Simulation summary

* a-InGaZnO4 model prepared by cooling at 3 K/ps, In atom (with a share of the trapped electrons; neighbours O at 2.10, 2.21, 2.22 and 2.24 Å; nearest metal In at 2.80 Å; 4.08 Å from the defect) at interstitial H (charge -1; as a hydroxyl; nearest metals Ga at 2.4 Å, Ga at 2.5 Å, Zn at 2.5 Å, Ga at 2.6 Å and In at 2.7 Å): r2SCAN (remark: such values missed their lab check, which had only other elements; a learned potential made the glass; metals trap two of the electrons, and in HSE06 such forms are almost never as stable as charge +1; includes a lasting rearrangement of the glass; the sign means little, as η is near 1) quadrupole coupling C_Q of ¹¹⁵In -237 MHz, field-gradient asymmetry η 0.94
* alpha-quartz SiO2, Ag interstitial (Ag_i), total magnetic moment 1 μB for q = +2 and 0 μB for q = +1: DD-r²SCAN mass-weighted displacement ΔQ between the charge states (+2/+1) 2.81 amu^½ Å, largest displacement of an atom between the charge states (+2/+1) 0.20 Å